{"formula": "SiH3(NMe2) adsorbed on α-cristobalite SiO2(101) with 4.9 OCH3 per nm²", "case": "coverage 0.61 per nm², intact", "xc": "r²SCAN+rVV10", "remark": "at best metastable, as a reacted form is lower in r2SCAN+rVV10", "shortest nonbonded distance from adsorbate Si to surface O [Å]": 3.05}